Computed values

Compound, System, Method, Remark, Result
an isolated pair of neutral Fe and Au atoms, "lowest electronic state found, the interaction energy over the bare nuclei's repulsion", scalar-relativistic r2SCAN, not checked against measurements, screening function at r = 0.8 Å 0.0116; screening function at r = 0.9 Å 0.00777; screening function at r = 1 Å 0.00530; screening function at r = 1.1 Å 0.00366; screening function at r = 1.2 Å 0.00255; screening function at r = 1.3 Å 0.00175
pair of neutral Zn and Ge atoms in vacuum, "screened-to-unscreened ratio of the internuclear potential, for the lowest state found", scalar-relativistic r2SCAN, not checked against measurements, screening function at r = 0.6 Å 0.0362; screening function at r = 0.7 Å 0.0245; screening function at r = 0.8 Å 0.0168; screening function at r = 0.9 Å 0.0111; screening function at r = 1 Å 0.00733; screening function at r = 1.1 Å 0.00494
an isolated pair of neutral Rh and Pb atoms, "lowest electronic state found, the interaction energy over the bare nuclei's repulsion", scalar-relativistic r2SCAN, "not checked against measurements; lacks spin-orbit coupling, which matters here", screening function at r = 1.8 Å 0.000214; screening function at r = 2 Å 9.57e-06; screening function at r = 2.2 Å -8.21e-05; screening function at r = 2.4 Å -0.000116
pair of neutral Cl and Ge atoms in vacuum, "screened-to-unscreened ratio of the internuclear potential, for the lowest state found", scalar-relativistic r2SCAN, not checked against measurements, screening function at r = 0.5 Å 0.0682; screening function at r = 0.6 Å 0.0446; screening function at r = 0.7 Å 0.0298; screening function at r = 0.8 Å 0.0210; screening function at r = 0.9 Å 0.0152; screening function at r = 1 Å 0.0111
an isolated pair of neutral Ge and Nb atoms, "lowest electronic state found, the interaction energy over the bare nuclei's repulsion", scalar-relativistic r2SCAN, not checked against measurements, screening function at r = 0.7 Å 0.0228; screening function at r = 0.8 Å 0.0156; screening function at r = 0.9 Å 0.0111; screening function at r = 1 Å 0.00793; screening function at r = 1.1 Å 0.00566; screening function at r = 1.2 Å 0.00398
an isolated pair of neutral Sn and Cs atoms, "lowest electronic state found, the interaction energy over the bare nuclei's repulsion", scalar-relativistic r2SCAN, not checked against measurements, screening function at r = 1.4 Å 0.00243; screening function at r = 1.5 Å 0.00184; screening function at r = 1.6 Å 0.00139; screening function at r = 1.8 Å 0.000780; screening function at r = 2 Å 0.000421; screening function at r = 2.2 Å 0.000213
pair of neutral V and As atoms in vacuum, "screened-to-unscreened ratio of the internuclear potential, for the lowest state found", scalar-relativistic r2SCAN, not checked against measurements, screening function at r = 0.6 Å 0.0382; screening function at r = 0.7 Å 0.0268; screening function at r = 0.8 Å 0.0193
pair of neutral Cu and Ir atoms in vacuum, "screened-to-unscreened ratio of the internuclear potential, for the lowest state found", scalar-relativistic r2SCAN, not checked against measurements, screening function at r = 0.8 Å 0.0108; screening function at r = 0.9 Å 0.00719